Computed values

compound  symmetry  case  functional  remark  energy of cleavage [J m-2]
rhombohedral BN  -  atomically thin sheet, 4 layers  rev-vdW-DF2  -  0.39
SnBiSbTe4  R3m  sheet, 1 layer  optB88-vdW  doubtful: it includes the strain energy of another functional's geometry  0.36
alpha-GeSe  Pnma  atomically thin sheet, 2 layers  rev-vdW-DF2  doubtful  0.48
InSbTe₃  R3m  atomically thin sheet, 3 layers  PBE+D3(BJ)  -  0.51
HfSSe  P3m1  atomically thin sheet, 2 layers  PBE+D3(BJ)  -  0.43
InGaSSe  Cm  sheet, 2 layers  PET-MAD-S 1.6+D3(BJ) (machine-learned potential)  -  0.30
ordered In₀.₅Ga₀.₅S  P6₃mc  atomically thin sheet, 1 layer  SevenNet-0+D3(BJ) (machine-learned potential)  -  0.29
Sn₃SSe₅  R3  atomically thin sheet, 2 layers  PET-OMat-S+D3(BJ) (machine-learned potential)  -  0.38
Bi₅SbSeTe₈  Cm  atomically thin sheet, 1 layer  PBE+D3(BJ)  -  0.44
germanane (GeH)  P3̄m1  atomically thin sheet, 3 layers  rev-vdW-DF2  -  0.17
CuSnO2  P4mm  sheet, 3 layers  PBE+D3(BJ)  -  0.38
GaS  R3m  atomically thin sheet, 1 layer  PBE+D3(BJ)  -  0.29
TiSTe  P3m1  sheet, 4 layers  rVV10  -  0.43
C  R3̄m  atomically thin sheet, 2 layers  DFT-LDA  -  0.15
ordered PtS₀.₅Se₁.₅  C2/m  atomically thin sheet, 1 layer  PBE+D3(BJ)  -  0.66
WMo2S3Se3  Cm  sheet, 1 layer  PBE+D3(BJ)  -  0.53
In₄Ga₂TeSe₅  Cm  atomically thin sheet, 1 layer  r²SCAN+D3(BJ)  -  0.25
ordered In₀.₅Ga₀.₅Se  P3̄m1  atomically thin sheet, 2 layers  PBE+D3(BJ)  -  0.30
ordered W₀.₅Mo₀.₅Se₂  Pmma  atomically thin sheet, 3 layers  PBE+D3(BJ)  -  0.59
HfSnS₃Se  Cm  atomically thin sheet, 1 layer  DFT-LDA  -  0.18
ordered GeS₀.₅Se₀.₅  Pmc2₁  atomically thin sheet, 2 layers  rVV10  -  0.52
CdI2  R3m  sheet, 3 layers  PBE+D3(BJ)  -  0.21
SnGeSe2  Pmc21  sheet, 1 layer  DFT-LDA  -  0.47
rhombohedral As  -  atomically thin sheet, 3 layers  r²SCAN+D3(BJ)  -  0.51
SnPtSe₄  P2/m  atomically thin sheet, 1 layer  PBE+D3(BJ)  -  0.49
Sc₂Te₃  R3̄m  atomically thin sheet, 1 layer  PBE+D3(BJ)  -  0.44
PbCdTe₂  R3m  atomically thin sheet, 3 layers  PET-OMat-S+D3(BJ) (machine-learned potential)  -  0.33
BiSbTe₃  C2/m  atomically thin sheet, 1 layer  CHGNet 0.3.0+D3(BJ) (machine-learned potential)  -  0.37
1T-SnSe₂  -  atomically thin sheet, 3 layers  PBE+D3  -  0.33
LiTa₂S₄  P3̄m1  atomically thin sheet, 2 layers  PBE+D3(BJ)  -  0.63
WSTe  P3̄m1  atomically thin sheet, 1 layer  rev-vdW-DF2  -  0.38
WSSe  Cm  atomically thin sheet, 1 layer  PBE+D3(BJ)  -  0.60